Calculated properties

- Nb5Si3 (pentaniobium trisilicide) (space group P6_3/mcm, no. 193), Li_Si, sublattice concentration 1/12: optPBE-vdW density of states within about 0.4 eV of the Fermi energy 0.673 states/eV per atom
- Al (aluminum): r²SCAN cell parameter a 3.988 Å; vs lab value: a = 4.04 Å (fcc, 298 K)
- YLi2O6I (space group R-3, no. 148): PBEsol (remark: without LO-TO splitting) highest Γ-point phonon frequency 742 1/cm
- VWS2Se2 (space group P1, no. 1), Vac_V^{×} (next to 1 S and 5 Se), 24-atom cell, μ_i = μ_i(pure element): LDA (remark: doubtful: it includes the strain energy of another functional's geometry) defect formation energy 4.4 eV
- WU3N8 (space group Pm-3m, no. 221): PBEsol heat of formation -1.0 eV per atom
- NiCr2TiO6 (space group R3), neutral O vacancy (site 1 of 2), 40-atom cell, from the pure elements: PBEsol defect formation energy 5.0 eV
- Zr3Ba2O8 (space group C2/m, no. 12): OFR2 heat of formation -3.4 eV per atom
- ZnAgTe2(110) (space group I-42d, no. 122), t_film = 8.8 Å: PBEsol specific surface energy 0.3 J m⁻²
- TlSe-type GaInTe2, Nb_Ga, sublattice concentration 1/8: r2SCANh (remark: doubtful) total magnetization of the cell 2 Bohr magnetons
- Ta14MoW (space group Cmmm): MS1 density of states within about 0.4 eV of the Fermi energy 1.205 states/eV per atom
- B2 PtSc(110), t_film = 11.5 Å: PBEsol vacuum work function 3.7 eV
- AlCu2Pt(100) (space group I-4m2, no. 119), t_film = 3.7 Å: HISS vacuum work function 4.6 eV